First-principles data

W4MoN5 (space group P-6m2, No. 187), -1.6% biaxial strain in the (0001) plane; PBEsol; ⟨σ∥⟩ (tension positive) -11.74 GPa
TaWGe2Si2 (space group C2/m, No. 12); PET-MAD-S 1.6 (machine-learned potential) (remark: without LO-TO splitting); maximum zone-center phonon frequency (no LO-TO splitting) 333 cm⁻¹
B2 RuSi; PET-OMat-S (machine-learned potential); mean atomic volume 12.7 Å³/atom
Pb2HfTiO6 (space group P4mm); PBEsol; wavenumber of the lowest-lying optical phonon at the Brillouin zone centre (negative if imaginary) 40.05 cm⁻¹